Task: estimate the DFT-PBEsol result for Ga5PAs2Sb2 in #44 (remark: without LO-TO splitting).
Answer: top zone-centre optical mode 348 cm⁻¹

Task: estimate the PET-MAD-S 1.6 (machine-learned potential) result for Na3WO3F3 in R3 (remark: without LO-TO splitting).
Answer: top zone-centre optical mode 914 cm⁻¹

Q: What does DFT (LDA) give for zirconium manganese cobalt germanide (ZrMnCoGe) in #216 (remark: without LO-TO splitting)?
A: The top zone-centre optical mode is 251 cm⁻¹.

Q: What does r²SCAN+D3(BJ) give for LaH2I in #164 (+5.4% [11-20]/[0001] shear strain) (remark: without LO-TO splitting)?
A: The top zone-centre optical mode is 1054 cm⁻¹.